Calculated properties

formula, space group, system, theory, cleavage energy E_cl [J/m²]
ordered WSe1.5S0.5, #8, "ultrathin sheet, 2-layer", PET-OMat-S+D3(BJ) (machine-learned potential), 0.56